Simulation summary

| Crystal | Space group | Case | Method | Remark | Result |
|---|---|---|---|---|---|
| Zn₂MgO₃ | P2₁/c, No. 14 | - | DFT-r2SCAN | - | magnetic moment per atom 0.00 μB/atom |
| RbLi2Bi3Se6 | C2/m | (001) surface | HSE06, as a correction to r2SCAN+rVV10 | about 2.1 eV more on a face of like energy | IP (HSE06, most stable facet) 2.63 eV; EA (HSE06) 0.94 eV |